Simulation summary

compound	symmetry	system	functional	result
TaSiC2	P3m1, trigonal	neutral vacant silicon site (VSi) (site 4 of 4), periodic cell with 48 atoms	DFT-PBEsol	density of electronic states g(E) within roughly 0.4 eV on either side of the Fermi level 0.326 states/eV per atom
Co3Cd2MgO6	Cm, monoclinic	-	PET-OMat-S (machine-learned potential)	volume per atom 13.7 Å³/atom
AlCuNi	P3m1, trigonal	(11-20) slab, 6.7 Å thick layer	DFT-PBE	density of electronic states g(E) within roughly 0.2 eV on either side of the Fermi level 0.799 states/eV per atom
Al5Ni2PtRu2	P4/mmm, tetragonal	(110) slab, 8.5 Å thick layer	DFT-PBEsol	density of electronic states g(E) within roughly 0.2 eV on either side of the Fermi level 0.535 states/eV per atom